Pb4SeS3 (space group Pm-3m) by GGA-PBE -> D_calc 7.459 g/cm3, average nearest-neighbor distance 3.034 angstrom, lattice constant a 6.069 angstrom, mean interatomic distance between sulfur and its 6 nearest neighbouring atoms 3.034 angstrom, mean interatomic distance between selenium and its 6 nearest neighbouring atoms 3.034 angstrom
strontium titanium tin oxide Sr2TiSnO6 (space group I4/m) by GGA-PBE -> D_calc 5.624 g/cm3, average nearest-neighbor distance 2.114 angstrom, lattice constant a 5.647 angstrom, c 8.107 angstrom, mean interatomic distance between titanium and its 6 nearest neighbouring atoms 1.975 angstrom, mean interatomic distance between tin and its 6 nearest neighbouring atoms 2.075 angstrom